[r2SCANh] orthorhombic InGa₂N₃ in Cmc2₁, No. 36: net moment = 0.0 μB/atom